Computed values

NiSi (Pmmn), (100) surface plane, 4.4 Å film by PBEsol => density of states within about 0.2 eV of the Fermi level 0.337 states/eV per atom
4Hb-TaSe2 (P63/mmc), sheet, 2 layers by optB86b-vdW => density of states within about 0.2 eV of the Fermi level 0.680 states/eV per atom
CaF2-type CoSi2, (110) surface plane, 9.4 Å film by PBE => density of states within about 0.2 eV of the Fermi level 0.559 states/eV per atom
Al2Ru (Fm-3m), (110) surface plane, 4.1 Å film by LDA => density of states within about 0.2 eV of the Fermi level 0.439 states/eV per atom
bcc Fe (Im-3m), (001) surface, 21.2 Å film by PBE => density of states within about 0.2 eV of the Fermi level 1.087 states/eV per atom, spin polarisation near the Fermi level 15.57 %, largest spin moment on one atom 2.938 μB
CoAg (P63/mmc), (10-10) surface, 6.9 Å film by PBEsol => density of states within about 0.2 eV of the Fermi level 0.887 states/eV per atom, spin polarisation near the Fermi level -64.12 %, largest spin moment on one atom 1.759 μB
HfNiGeSi (P21/m) by LDA => density of states within about 0.2 eV of the Fermi level 0.467 states/eV per atom
1T-TaS2 (P-3m1) by PBE+D3(BJ) => density of states within about 0.2 eV of the Fermi level 0.462 states/eV per atom, mean Fermi velocity 5.633 10⁵ m/s
fcc Al, (001) surface plane, 10.1 Å film by PBE => density of states within about 0.2 eV of the Fermi level 0.482 states/eV per atom
ordered Hf0.25Ti0.75 (Pmmm), (110) surface plane, 7.3 Å film by PBE => density of states within about 0.2 eV of the Fermi level 2.076 states/eV per atom
CrNbSe4 (Pmn21), sheet, 2 layers by WC => density of states within about 0.2 eV of the Fermi level 0.422 states/eV per atom, spin polarisation near the Fermi level 9.37 %, largest spin moment on one atom 2.353 μB
Si2CGe (Pmn21) by PBEsol => density of states within about 0.2 eV of the Fermi level 0.133 states/eV per atom